La4RuSn2 (space group C2/m) by r2SCAN meta-GGA (remark: metallic, and in good metals electrons carry most of the heat) => B/G ratio 2.67, longitudinal elastic wave velocity (v_l) 3.40 km s⁻¹, shear-wave speed c_s 1.70 km s⁻¹, average sound speed v_avg 1.91 km s⁻¹, T_D 181 K, lower limit of lattice thermal conductivity 0.38 W/(m K)
Cu3Cr4Te8 (space group Imm2) by r2SCAN meta-GGA => density of states at the Fermi level with spin-orbit coupling 0.20 per eV per atom
CdGaBrCl4 (space group C2/m) by r²SCAN + SOC => band gap E_g including spin-orbit coupling (r2SCAN) 3.47 eV
LiPuBe2H8 (space group P-3) by r2SCAN meta-GGA => magnetic polarization J 0.53 T, spin polarization at the Fermi level 100 %